Calculated properties

Within r²SCAN+rVV10//rev-vdW-DF2, (CH3)2NNH2 adsorbed on the (0001) surface of Ru precovered with 1.9 chd per nm² (1.59 nm² cell, chd: 1,3-cyclohexadiene) (remark: the same calculation in rev-vdW-DF2 missed its lab check on clean surfaces; the clean surface's cell may differ in width) is found to have a ΔE_ads relative to the clean surface (positive = weaker adsorption) of 0.69 eV.